c-boron nitride, sulfur–oxygen defect pair (S_N–O_N), charge +1, spin 1/2, about Cs symmetry, nucleus: S with 4 B at 1.70 to 1.79 Å, part of the defect, 1.7 Å from the atom with the most spin; DFT-HSE06 (remark: this charge is never the stable one); ³³S NQCC -1.47 MHz; quadrupolar asymmetry parameter ηQ 0.05; Voronoi spin population of the atom 0.060 electrons; integrated s spin density inside the atomic PAW sphere -0.003 electrons; site-projected net spin of p character (PAW sphere) -0.017 electrons; d-projected spin magnetization within the atom's PAW sphere 0.061 electrons